Simulation summary

According to DFT-PBEsol, magnesium chromium tantalum oxide (MgCr<sub>2</sub>TaO<sub>6</sub>) (#146) (constrained to the MgV<sub>2</sub>TaO<sub>6</sub> lattice) has a total magnetic moment per atom of 0.51 μB per atom.

At the DFT-PBEsol level, Gd<sub>2</sub>Rh<sub>3</sub>Al intermetallic (#166) shows a total magnetic moment per atom of 2.34 μB per atom.

According to HISS, monoclinic In9Mn3Y (#12) has a total magnetic moment per atom of 0.87 μB per atom.

According to BEEF-vdW, Sc<sub>4</sub>TiMnPt<sub>6</sub> intermetallic (#164) has a total magnetic moment per atom of 0.30 μB per atom.